| Compound | Symmetry | Case | Functional | Remark | Result | lab value |
|---|---|---|---|---|---|---|
| L10 FeNi | P4/mmm | -3% uniaxial strain along [110], other dimensions held | EAM (force field) | without LO-TO splitting | highest zone-center phonon frequency 567 cm-1 | - |
| ordered KAuI1.5Cl1.5 | Fmm2 | - | BLYP+D3 | - | volume 37.2 Å³/atom | - |
| Al5As6Ga | Cm | -1% uniaxial strain parallel to [100] | GFN1-xTB (tight binding) | - | energy relative to the unstrained cell 0.559 meV/atom; uniaxial stress, positive in tension -0.804 GPa | - |
| GaHO2 | Pnnm | - | HSE06@PBE | - | theoretical band gap 5.12 eV | GaHO2 (α, orthorhombic, Pnma): optical gap = 5.27 eV (direct allowed, sol-gel film on quartz annealed at 300 C, UV-VIS absorption) |
| HfTiCSi | Pmn21 | +2.4% biaxial strain in the (001) plane | PET-OMAD-S (machine-learned potential) | - | energy relative to the unstrained cell 18.66 meV/atom; mean in-plane stress, positive in tension 9.058 GPa | - |
| siderite (CFeO3) | - | (11-20) in-plane biaxial strain of +2% | GGA-PBEsol | - | strain normal to the (11-20) plane -1.702 % | - |
| C | - | sheet, +4.8% biaxial strain in its plane | GGA-PBE | - | mean distance to the nearest neighbour 1.492 Å; height between the outermost atoms 0.000 Å; shortest distance from C to its first shell of neighbours 1.492 Å; longest distance from C to its first shell of neighbours 1.492 Å | - |
| C4HfNbTa2 | Cm | (001) in-plane biaxial strain of -2.25%, no out-of-plane cell relaxation | r²SCAN+rVV10 | - | density of states within about 0.2 eV of the Fermi level 0.283 states/eV per atom | - |